Simulation summary

Compound	Space group	System	Functional	Remark	Substitution energy E_sub [eV]
cadmium zinc telluride CdZnTe2	C2, monoclinic	In substitutional on Cd (InCd) (site 2 of 3), site fraction 1/9	SG4	doubtful	0.99
Cu2Ga2S3Te	C2, monoclinic	Hg substitutional on Ga (HgGa), site fraction 1/8	DFT-r2SCAN	-	1.62
indium gallium aluminum nitride In3Ga4AlN8	R3m, rhombohedral	Ge substitutional on In (GeIn) (site 2 of 3), site fraction 1/9	r²SCAN+rVV10	-	-0.20
vanadium niobium oxide VNbO4	P2/c, monoclinic	S substitutional on O (S_O) (next to 2 Nb and 1 V), site fraction 1/16	vdW-DF2	doubtful: it includes the strain energy of another functional's geometry	4.26
HfSSe9Sn4	-	As substitutional on Se (AsSe) (site 2 of 9) in a sheet, site fraction 1/18	r²SCAN+rVV10	-	2.28
HfGe2	C2/c	Ta substituting for Hf, 1 in 10	PET-OMat-S (machine-learned potential)	-	1.28
intermetallic BaFe2Al9	P6/mmm, hexagonal	Mn substitutional on Fe (MnFe), site fraction 1/4	DFT (LDA)	doubtful	0.91
RbNa2TaSe4	I-42m	As substituting for Se, 1 in 16	DFT-HSE06	doubtful: it includes the strain energy of another functional's geometry	2.64
Ti3PtC2	P63/mmc	Si substituting for C, 1 in 16	DFT-PBEsol	-	3.58
2H-stannic sulfide	P-3m1, trigonal	Se substitutional on Sn (SeSn), site fraction 1/9	DFT (LDA)	doubtful: it includes the strain energy of another functional's geometry	1.98
SbAsTe3	Pnma	I substituting for Te (next to 1 As and 2 Sb), 1 in 24	r²SCAN+D3(BJ)	doubtful	-0.01
AgIn3As2Te2	P-4m2	Tl substituting for In (next to 2 As and 2 Te), 1 in 12	SCAN+rVV10	doubtful: it includes the strain energy of another functional's geometry	0.81
Chevrel-phase Mo3S4	-	B substitutional on S (BS) (4-fold site), site fraction 1/16	DFT-PBEsol	-	3.45
lanthanum copper oxide LaCu7O12	Im-3, cubic	Cd substitutional on Cu (CdCu) (6-fold site), site fraction 1/14	DFT-PBEsol	-	0.14
Al2As3Ga4P3	Pm, monoclinic	Pb substitutional on Al (PbAl) (next to 2 As and 2 P), site fraction 1/4	DFT (LDA)	doubtful: it includes the strain energy of another functional's geometry	2.27
tin antimonide SnSb3	Pmm2, orthorhombic	Si substitutional on Sb (SiSb) (next to 2 Sb and 4 Sn), site fraction 1/24	DFT-PBEsol	doubtful: it relaxed to a cell whose proportions differ from the given one's by over 8%	0.80
CrB-type scandium monosilicide	Cmcm, orthorhombic	Fe substitutional on Sc (FeSc), site fraction 1/14	DFT-r2SCAN	-	2.69
GeNi2SiTa2	Pmc2_1, orthorhombic	Ga substitutional on Si (GaSi), site fraction 1/4	r²SCAN+SOC	doubtful: it includes the strain energy of another functional's geometry	1.06
Sc3SiTe2	C2/m	I substituting for Te (site 2 of 3), 1 in 12	DFT-PBEsol	-	0.51
CuHg2InS4	Pmn21	Ni substituting for Cu, 1 in 4	DFT-r2SCAN	-	0.44
niobium sulfide Nb3S4	P-3m1, trigonal	Zr substitutional on Nb (ZrNb) (site 1 of 2), site fraction 1/12	rVV10	-	-1.36
strontium ruthenium rhodium phosphide SrRuRhP2	I-4m2, tetragonal	K substitutional on Sr (KSr), site fraction 1/5	PET-MAD-S 1.6 (machine-learned potential)	-	1.16
RhCr3S6	R-3	Zn substituting for Cr (site 2 of 2), 1 in 9	DFT-r2SCAN	doubtful: it includes the strain energy of another functional's geometry	1.89
titanium molybdenum vanadium sulfide TiMo2VS8	P3m1, trigonal	P substitutional on S (P_S) (site 2 of 8), site fraction 1/24	PET-OMat-S (machine-learned potential)	doubtful: it includes the strain energy of another functional's geometry	1.53